compound	symmetry	case	functional	remark	surface energy per unit area [J/m^2]
FeHf4	No. 87	(100) face, 11.5 Å film	HSE06	doubtful: it includes the strain energy of another functional's geometry	2.16
MoNbTaP3	No. 38	(010) face, 6.5 Å film	r²SCAN+SOC	doubtful: it includes the strain energy of another functional's geometry	2.35
Al6Sc2Y	No. 191	(10-10) face, 13.4 Å film	GGA-PBEsol	-	1.39
FeMnAs	No. 216	(110) face, 3.8 Å film	r²SCAN	doubtful	1.23
YLaP2	No. 166	(10-10) face, 10.6 Å film	MACE-MPA-0 (machine-learned potential)	-	1.63
InCdPSe	No. 160	(11-20) face, 4.2 Å film	MACE-MPA-0 (machine-learned potential)	-	0.33
Sn2SrCs2Se4	No. 12	(010) face, 4.2 Å film	PET-MAD-S 1.6 (machine-learned potential)	doubtful: the cells may differ in a second way, such as a distortion that only some of them made, so their differences needn't come from the stated change	0.27
Ag2SiSe3	P21/c	(010) surface, 6.9 Å film	GGA-PBEsol	-	0.24
Pb3SnSe3Te	P4mm	(110) surface, 9.4 Å film	HSE06	doubtful: it includes the strain energy of another functional's geometry	0.20
AlInV4C2	No. 187	(11-20) face, 5.9 Å film	GGA-PBEsol	-	2.80
SrCa2O3	P-3m1	(10-10) surface, 12.0 Å film	r²SCAN	-	2.03
CaBa	No. 129	(110) face, 9.9 Å film	r²SCAN	-	0.40
Al3InSb4	No. 8	(010) face, 6.6 Å film	HSE06	-	0.59
Zn2LaAs2	No. 164	(10-11) face, 9.7 Å film	HSEsol	doubtful: it includes the strain energy of another functional's geometry	0.56
Ga6Ti5Hf	No. 71	(001) face, 6.0 Å film	SevenNet-0 (machine-learned potential)	-	1.59
Ag4Au5Ge	No. 123	(101) face, 11.4 Å film	HSE06	doubtful: it includes the strain energy of another functional's geometry	0.85
In2ScN3	No. 164	(10-10) face, 5.6 Å film	LDA	doubtful: it includes the strain energy of another functional's geometry	2.73
PtCoW	No. 44	(110) face, 10.9 Å film	r²SCAN+rVV10	doubtful: it includes the strain energy of another functional's geometry	2.79
Cu4Pd5	No. 139	(110) face, 11.4 Å film	GGA-PBEsol	-	1.84
Pd4ScAs2	No. 136	(001) face, 8.0 Å film	PET-OMAD-S (machine-learned potential)	-	1.26
YCaSe2F	No. 129	(100) face, 4.0 Å film	BEEF-vdW	doubtful: it includes the strain energy of another functional's geometry	0.48
Rb2PdP2	Cmcm	(100) surface, 6.5 Å film	HSEsol	doubtful: it includes the strain energy of another functional's geometry	0.20
HgCdSSe	No. 156	(11-20) face, 4.2 Å film	GGA-PBEsol	-	0.22
AlCu2Ni	No. 119	(100) face, 7.2 Å film	MACE-MPA-0 (machine-learned potential)	-	1.68